DFT results

compound & symmetry & method & result \\
\hline
Bi4ZnO9 & P2/c & DFT-HSE06 & mean atomic volume 14.4 A^3/atom \\
Ba2Ag3In2 & Cmcm & DFT-r2SCAN & ρ_calc 6.80 g/cm^3; formation energy ΔEcp relative to the most competing phases 47 meV/atom; crystal binding energy relative to isolated atoms 2.86 eV per atom; density of states at the Fermi level 0.49 per eV per atom \\
SrY4Se5 & R-3m & DFT-r2SCAN & current spin polarization P (majority minus minority) 0.00 %; minimum plasma frequency over all directions 2.16 eV; largest principal plasma frequency 4.43 eV; product of bulk resistivity and electron mean free path 22.3 10⁻¹⁶ Ω m²; product of bulk resistivity and mean free path along the most favourable axis 17.0 10⁻¹⁶ Ω m²; ρ0λ along the worst transport axis 59.1 10⁻¹⁶ Ω m² \\
Zn4O3S & I-42m & DFT-r2SCAN & formation enthalpy -1.41 eV per atom \\